Computed values

With r2SCAN+rVV10, we obtain for salesite (basic copper iodate) an electron mass parallel to the b-axis of 4.2 m0, an electron mass parallel to the a-axis of 7.0 m0 and an electron effective mass along [001] of 21 m0.
Calculations on Cs3KAu2O in Immm with DFT-r2SCAN yield an electron mass parallel to the b-axis of 0.33 m0, an electron mass parallel to the a-axis of 0.52 m0 and an electron effective mass along [001] of 1.8 m0.
Calculations on Se2S in P1 with r2SCAN+rVV10 yield an effective electron mass at 9° to the [1−10] direction of 0.83 m0, an effective electron mass at 5° to the [110] direction of 1.4 m0 and an effective electron mass at 9° to the ab-plane normal of 5.2 m0.
Calculations on V2CuBaNa2O8 in C2/c with DFT-r2SCAN yield an electron mass parallel to the a-axis of 27 m0.
With DFT-r2SCAN, we obtain for Sc3PuS6 in P21/m an electron mass parallel to the b-axis of 0.77 m0, an electron effective mass at 3° from the c axis of 4.3 m0 and an effective mass of electrons at an angle of 3° to the normal of the (100) plane of 26 m0.
Calculations on Mn2AtCl3 in P-3m1 with r2SCAN+U+rVV10 yield an electron eff. mass (ab plane) of 1.2 m0.
With DFT-r2SCAN, we obtain for Pa2BaK2O7 in I4/mmm an electron eff. mass (ab plane) of 11 m0.
With r2SCAN+rVV10, we obtain for C2H8N4O4S2 in P-1 an effective mass of electrons at an angle of 8° to the crystallographic a axis of 1.1 m0, an effective electron mass at 19° to the ab-plane normal of 2.3 m0 and an effective electron mass at 16° to the b* axis of 5.7 m0.
With r2SCAN+rVV10, we obtain for Bi2MnSe4 in C2/m an electron mass parallel to the b-axis of 0.17 m0, an electron effective mass at 4° from the c axis of 0.38 m0 and an effective mass of electrons at an angle of 4° to the normal of the (100) plane of 0.93 m0.
Calculations on NbBr2Cl2 in Immm with r2SCAN+rVV10 yield an electron effective mass along [001] of 2.0 m0, an electron mass parallel to the a-axis of 3.2 m0 and an electron mass parallel to the b-axis of 4.3 m0.
With r2SCAN+U, we obtain for MoLaCa2O6 in P-1 an effective mass of electrons at an angle of 7° to the crystallographic b axis of 1.6 m0, an electron effective mass at 7° from the c axis of 3.8 m0 and an effective electron mass along a* of 9.4 m0.
With DFT-r2SCAN, we obtain for GaPmTeO6 in P-31c an electron eff. mass (ab plane) of 0.47 m0 and an electron effective mass along [001] of 0.56 m0.